Calculated properties

- Pd3 Y3 Zn1 (space group Cmcm): r2SCAN meta-GGA density of states at the Fermi level 0.66 per eV per atom
- As3 Co4 P1 (space group Pm): r2SCAN meta-GGA density of states at the Fermi level 0.33 per eV per atom
- Ta5 V1 (space group Cmcm): r2SCAN meta-GGA density of states at the Fermi level 0.49 per eV per atom
- BaSrCuGe (space group R3m): r2SCAN+rVV10 density of states at the Fermi level 0.67 per eV per atom
- La1 Se1 Sr1 Te1 (space group R3m): r2SCAN+rVV10 density of states at the Fermi level 0.48 per eV per atom
- Ag2 Ba1 Bi2 (space group I4/mmm): r2SCAN+rVV10 density of states at the Fermi level 0.43 per eV per atom
- Ag1 Pt2 Zn6 (space group C2/m): r2SCAN meta-GGA density of states at the Fermi level 0.29 per eV per atom
- Fe4 Ga1 Ru8 Si3 (space group R-3m): r2SCAN meta-GGA density of states at the Fermi level 0.64 per eV per atom
- F3 Nb2 O3 (space group R-3m): r2SCAN meta-GGA density of states at the Fermi level 0.31 per eV per atom
- Fe1 V3 (space group Pm-3n): r2SCAN meta-GGA density of states at the Fermi level 0.89 per eV per atom
- Mg1 O10 Pa4 (space group I4/m): r2SCAN meta-GGA density of states at the Fermi level 0.40 per eV per atom
- Au1 Ga1 Y1 (space group P6_3/mmc): r2SCAN meta-GGA density of states at the Fermi level 0.40 per eV per atom